First-principles data

formula & symmetry & case & theory & result \\
\hline
Zr₃Ir₃BeP₂ & P6̄2m & - & r2SCAN & mass per unit volume 11.26 g/cc; energy above the lowest-energy combination of other phases -39 meV per atom; cohesive energy per atom 6.66 eV per atom; total DOS at the Fermi energy 0.35 per eV per atom \\
HgInSbTe & R3m & temperature: 800 & PET-MAD & linear thermal expansivity α averaged over 300–800 K in MD with a foundation potential 8.5 10⁻⁶/K; α_max − α_min among the a, b and c axes (300 K to 800 K, uMLIP-MD) 3.1 10⁻⁶/K \\